DFT results

Task: estimate the r2SCAN result for Ga₃Al₂N₄Sb [Cm, monoclinic].
Answer: atomic volume 13.4 Å³ per atom